Calculated properties

compound  method  remark  result
surface reaction MoOCl4* + SiH3* ⟶ MoOCl3* + SiH3Cl* on the Si-terminated Mo5Si3(110) slab  rev-vdW-DF2  further bonds break past the saddle  Mo-Cl distance in the transition state (breaking bond) 3.54 Å; Cl-Si distance in the transition state (forming bond) 2.57 Å; magnitude of the transition state's imaginary frequency (rigid slab) 48 cm-1; net Bader charge on the adsorbate in the transition state -2.33 e; zero-point correction to the forward barrier -0.01 eV
surface reaction between Al(CH3)2* and MoO2Cl2* giving Al(CH3)2Cl* and MoO2Cl* on molybdenum (321)  rev-vdW-DF2  the barrier may be too low, as DFT didn't follow the whole path; a much lower path may exist  Mo-Cl distance in the transition state (breaking bond) 3.75 Å; Al-Cl distance in the transition state (forming bond) 2.77 Å; magnitude of the transition state's imaginary frequency (rigid slab) 53 cm-1; net Bader charge on the adsorbate in the transition state -1.67 e; zero-point correction to the forward barrier -0.01 eV
MoO2(NH2)Cl* → MoO2(NH2)* + Cl* on the Mo/N-terminated β-Mo2N(001) surface  rev-vdW-DF2  the program warned about an electronic state  Mo-Cl distance in the transition state (breaking bond) 3.40 Å; magnitude of the transition state's imaginary frequency (rigid slab) 79 cm-1; net Bader charge on the adsorbate in the transition state -1.54 e; zero-point correction to the forward barrier -0.02 eV
splitting of surface-bound MoOCl2 into surface-bound MoOCl and one chlorine adatom on the molybdenum/silicon-terminated (110) face of tetragonal MoSi2  rev-vdW-DF2  the saddle has no imaginary mode on a rigid slab  Mo-Cl distance in the transition state (breaking bond) 3.31 Å; net Bader charge on the adsorbate in the transition state -1.25 e; zero-point correction to the forward barrier -0.02 eV
MoO2Cl2* + Si* -> MoO2Cl* + SiCl* step on the Si-terminated Mo3Si(110) slab  rev-vdW-DF2  the barrier may be too low, as DFT didn't follow the whole path  Mo-Cl distance in the transition state (breaking bond) 3.60 Å; Cl-Si distance in the transition state (forming bond) 2.19 Å; magnitude of the transition state's imaginary frequency (rigid slab) 37 cm-1; net Bader charge on the adsorbate in the transition state -2.55 e; zero-point correction to the forward barrier 0.00 eV